{"compound": "Sb4 Se7 Sn1", "space_group": "P3̄m1", "method": "optB88-vdW", "volume [Å³ per atom]": 29}
{"compound": "Al1 As3 Ga5 Sb3", "space_group": "P3m1", "method": "DFT-LDA", "volume [Å³ per atom]": 25}
{"compound": "Ba2 Os1 P2", "space_group": "I4/mmm", "method": "GGA-PBEsol", "volume [Å³ per atom]": 29}
{"compound": "Ga4 Rh2 Zr3", "space_group": "P6̄", "method": "r²SCAN", "volume [Å³ per atom]": 17}